Calculated properties

Q: What does r2SCAN-D4//ωB97X-D3(BJ) give for the homogeneous gas-phase protolytic reaction between RhH(CO)$_4$ and CH$_3$SH producing Rh(CH$_3$S)(CO)$_4$ and H$_2$ (remark: the same calculation in ωB97M-V missed its lab check on transition metals' reaction enthalpies)?
A: The Δ$_r$H(298 K) is 9.5 kJ mol⁻¹.

Task: estimate the r²SCAN result for an O atom (bonded to 3 In and 1 Ga; to 2 In and 1 Ga without the defect; 3.13 Å from the defect) at an O vacancy (charge 0; the missing O was bonded to 1 In and 2 Ga; nearest metals In at 1.5 Å, Ga at 1.9 Å, In at 3.2 Å, Ga at 3.2 Å and Ga at 3.4 Å) in a-InGaO (In:Ga = 2:1) (remark: such values missed their lab check; a learned potential made the glass; includes a lasting rearrangement of the glass).
Answer: nuclear quadrupole coupling constant C_Q of ¹⁷O 2.54 MHz and η$_Q$ 0.78

Task: estimate the r²SCAN result for tin at the coincidence interface of rhodium (111) with silicon-terminated 3C-SiC(111) (most open Rh site substituted (one solute per 0.75 nm²), 4:3 commensurate cells, misorientation 30°, SiC strains 0.7% and 0.7%) (remark: not checked against measurements; an idealized interface, with no sites tried inside the SiC).
Answer: energy of the segregated solute minus that of the solute on a substitutional site in bulk Rh 0.42 eV

Task: estimate the LAK on r2SCAN geometries result for GaAlAs$_2$ in the P-4m2 structure with 12.5% Zn occupancy of the Ga sublattice (1.4×10²¹ cm⁻³) (non-SOC calculation, ordered alloy host at its undoped r2SCAN lattice constants, periodic neutral impurity array) (remark: not checked against measurements).
Answer: Fermi level position below the valence band maximum 0.258 eV and Fermi level position below the conduction band minimum 2.091 eV

Task: estimate the rev-vdW-DF2//r2SCAN+rVV10 result for the reaction O-H* + O-Mn(iPr-amd)* → (O)2Mn* + HiPr-amd (later ligand exchange; following O-H* + Mn(iPr-amd)2 → O-Mn(iPr-amd)* + HiPr-amd; the grafted Mn is bonded to one O and one OH of the surface; iPr-amd = N,N'-diisopropylacetamidinato) on amorphous SiO$_2$ with a surface OH concentration of 4.1 per nm² (1.45 nm² slab cell) (remark: r2SCAN+rVV10 missed its lab check on barriers; a second program differs on some of this step's energies; one patch of a glass that a learned potential made).
Answer: reaction barrier 0.11 eV, barrier for the back reaction of the adsorbed products 0.52 eV and energetic span of the reaction path, desorption included (largest rise from any state to a later one) 1.67 eV

Q: What does LDA give for polar orthorhombic (Pca21) HfO$_2$ with Ca on 6.25% of the cation sites and Ta on 12.5% of the cation sites (zero stress, single Hf$_{26}$Ta$_4$Ca$_2$O$_{64}$ SQS, single domain, axis 1 ∥ long axis, axis 3 ∥ P (fluorite reference)) (remark: not checked against measurements)?
A: The piezoelectric tensor element e33 is -1.23 C/m2, the piezoelectric tensor element e31 is -1.28 C/m2, the piezoelectric tensor element e32 is -1.31 C/m2, the piezoelectric tensor element e15 is -0.06 C/m2 and the piezoelectric tensor element e24 is 0.90 C/m2.

Q: What does ωB97X-D3(BJ) give for the gas-phase protolysis NbH2F3 + H2 → NbH3F2 + HF?
A: The activation entropy at 298 K and 1 bar relative to the separated reactants on the singlet surface is -115.9 J/(mol K) and the ΔZPE‡ (singlet, relative to separated reactants) is 11.5 kJ mol⁻¹.

Task: estimate the GGA-PBEsol result for the band of the O-H stretch of hydrogen-bonded OH bonded to two Zn (one mode per cell) at the reacting site before the step O-AlCl2* + H2O → O-AlCl(OH)* + HCl (earlier: AlCl3 monomer binds at O-H and loses Cl as HCl) on amorphous InGaZnO4 with 6.9 OH per nm² (1.2 nm² cell) (remark: not checked against measurements; one small patch, and a learned potential made the glass; rough, from few k-points).
Answer: infrared band strength per cell, summed over the two in-plane axes 390 km/mol

Q: What does RPBE//rev-vdW-DF2 give for the reaction Ti(NH3)CpCl* → Ti(NH3)(Cp)* + Cl* on N/Ti-terminated TiN(100) (remark: this method puts whole depositions too far uphill)?
A: The ΔE$_r$ (each adsorbed species calculated separately) is 0.65 eV.

Task: estimate the HSE06 on r2SCAN geometries result for Mo-doped MgZnO$_2$ (Pmc2₁), 12.5% Mo_Zn, 2.6×10²¹ cm⁻³ (ordered alloy, periodic neutral dopants, undoped r2SCAN lattice, site symmetry m, no SOC) (remark: not checked against measurements; the host is distorted throughout the cell; another form is close in energy, and other methods may prefer it; the valence band edge is ill-defined).
Answer: average energy of the next-to-lowest minority-spin Mo d band within the conduction band, from the valence band edge 7.56 eV, bottom of the second-lowest minority-spin Mo d level in the conduction band above the valence band edge 7.11 eV, E$_{max}$ of the second-lowest minority-spin Mo d level in the CB, referenced to the valence band maximum 8.38 eV, occupation of the second-lowest minority-spin Mo d level in the CB 0.0 % and share of the second-lowest minority-spin Mo d level in the conduction band residing on Mo 44 %

Task: estimate the HSE result for indium-site arsenic ($\mathrm{As_{In}}$) in InP (indium phosphide) (charge state +1, 1 unpaired electron) (remark: from a small supercell, whose images affect the defect strongly).
Answer: nearest-neighbor As–P distance 2.46 Å, spring constant for stretching between arsenic and the closest phosphorus atom 3.9 eV/Å², distance from As to each of its 2nd to 4th closest P neighbours 2.47 Å and bond-stretching force constant between arsenic and each of its 2nd to 4th closest phosphorus atoms 3.2 eV/Å²

Q: What does ωB97M-V//r2SCAN+rVV10 give for the etch reaction LaCl3(s) + 3 HCOOH(g) → La(HCOO)3(g) + 3 HCl(g) of bulk solid LaCl$_3$ (P63/m) (remark: only r2SCAN+rVV10 has a lab check's verdict)?
A: The overall reaction energy, normalised to the number of atoms removed is 3.34 eV.

Task: estimate the GGA-PBEsol result for the fcc Rh Σ3(112)[1$\bar{1}$0] symmetric tilt GB with Cu solute (solute coverage of 1.41 nm⁻²) (remark: the same calculation in r2SCAN missed its lab check).
Answer: impurity segregation energy at its preferred segregation site, relative to its preferred site in bulk rhodium (negative if bound) -0.17 eV

Task: estimate the HSE result for a vacancy–hafnium defect pair ($\mathrm{V_{Al}}$–$\mathrm{Hf_{Al}}$) in θ-Al$_2$O$_3$ (charge 0, spin 1, on the Al site with 4 O at a mean 1.77 Å and the Al site with 4 O at a mean 1.77 Å, about Cs symmetry, nucleus: Hf with 6 O at 1.83 to 2.28 Å, part of the defect, 3.36 Å from the atom with the most spin) (remark: the ground state is unsure; the isotropic part lacks core polarization).
Answer: smallest-magnitude principal value of the ¹⁷⁷Hf hyperfine tensor 0.04 MHz, intermediate-magnitude principal value of the ¹⁷⁷Hf hyperfine tensor -0.05 MHz and largest-magnitude principal value of the ¹⁷⁷Hf hyperfine tensor -0.09 MHz

Task: estimate the r2SCAN with HSE06 band edges result for the manganese interstitial ($\mathrm{Mn_{i}}$) in o-HfO$_2$ (#29) (at the chemical-potential limit giving the lowest formation energy, Δμ(Mn) = 0 eV (elemental reference)) (remark: a lower state may be missing; not checked against measurements).
Answer: formation energy (charge -3, Fermi level at VBM) 20.26 eV and defect formation energy with E$_F$ halfway between the VBM and CBM 3.24 eV

Task: estimate the r2SCAN on HSE06 geometries result for silicon-site tantalum ($\mathrm{Ta_{Si}}$) in 4H-SiC (#186) (4H polytype, charge 0, spin 1/2, on the quasi-cubic site of Si, about C1 symmetry, nucleus: C with 3 Si at 1.85 to 1.86 Å and 1 Ta at 2.08 Å, 2.08 Å from the atom with the most spin) (remark: not fully relaxed).
Answer: local spin population from Voronoi analysis 0.039 electrons

Task: estimate the ωB97M-V//r2SCAN+rVV10 result for the reaction Hf(NH2)2* + F* + NH3(g) → Hf(NH2)3* + HF(g) at a top Hf atom (originally bonded to 6 F; already out on the surface, 6.3 Å from its lattice site) on fluorinated monoclinic HfO2(-111), with 18.3 F per nm² (in a rebuilt form of the surface, 1.31 nm² cell) (remark: not checked against measurements; the surface has many rebuilt forms, and lower ones may exist; the surface is metastable, as it has a lower form).
Answer: reaction energy of the ligand's uptake 0.62 eV

Q: What does r2SCAN+rVV10//rev-vdW-DF2 give for the reaction SiH4* + Cl* → SiH3* + HCl* on Si-terminated MnP-type RhSi(011) (axes b < a < c) precovered with 8.8 Cl per nm² (simulation cell of 1.58 nm² in the surface plane) (remark: not checked against measurements)?
A: The ΔE$_r$ (each adsorbed species calculated separately) is -0.60 eV.

Task: estimate the LAK on r2SCAN geometries result for the metal atom (of those within 4 Å) whose 1s level changes most at an O vacancy (charge +2) in a-InGaO (In:Ga = 1:1) (remark: such values missed their lab check, which had only other elements; a learned potential made the glass; some sites aren't minima in HSE06; some sites include a lasting rearrangement of the glass).
Answer: absolute value of C_Q(¹¹⁵In), averaged over the 7 sites with 6-fold oxygen coordination 245 MHz

Q: What does B2GP-PLYP-D3(BJ)//ωB97X-D3(BJ) give for the gas-phase dissociative ionization e⁻ + Ta(CH2SiMe3)Cl4 → TaCl4⁺ + CH2SiMe3 + 2 e⁻ (remark: not checked against measurements)?
A: The 0 K thermochemical limit for the reaction is 9.79 eV.

Q: What does RPBE//r2SCAN+rVV10 give for the removal of one surface atom as GaBr3(g) on partially Br-exchanged GaN(10$\bar{1}$0) (6.1 OH per nm² replaced by Br), originally with one OH on each top Ga and one H on each top N (lateral cell area of 0.99 nm²) (remark: not checked against measurements; an upper bound)?
A: The energy of removal at the most favourable site found, using surface ligands where any are needed is 2.36 eV.

Task: estimate the ωB97M-V/SMD//B3LYP-D4 result for Si–Si bond rupture by HF in an aqueous medium for silicon modeled as SiH$_3$-SiH$_3$ (no further explicit waters, etchant at 1 mol/L, direct path with no adduct) (remark: this method missed its lab check; the change with temperature is unreliable).
Answer: ΔG‡ at 80 °C (maximum rise in G from the reactants or any prior minimum) 192.4 kJ mol⁻¹ and lg(k/s⁻¹) per bond from Eyring theory at 80 °C and c(etchant) = 1 mol/L -15.6

Task: estimate the harmonic transition-state theory on optB88-vdW//rev-vdW-DF2 result for the elementary step CH$_3$CNCH$_3$* → CH$_3$CNCH$_2$* + H* at the Co/Si-terminated (110) surface of CoSi$_2$ (remark: the same calculation in rev-vdW-DF2 missed its lab check on barriers).
Answer: log10 k$_f$(200 °C) in s⁻¹ 0.7, log10 k$_f$(300 °C) in s⁻¹ 2.8, log10 k$_f$(400 °C) in s⁻¹ 4.2 and common logarithm of the rate constant of the back reaction in s⁻¹ per site, at 300 °C and unit coverages 6.6

Q: What does RPBE on r2SCAN geometries give for titanium-site gold ($\mathrm{Au_{Ti}}$) in Ti$_2$AlC (titanium aluminum carbide) (#194) (remark: not checked against measurements)?
A: The Au impurity formation energy, referenced to bulk Au and bulk Ti is 3.04 eV.